- Ba₃Ti₂O₇ (I4/mmm, tetragonal): hybrid DFT (HSE06) theoretical smallest direct gap 3.42 eV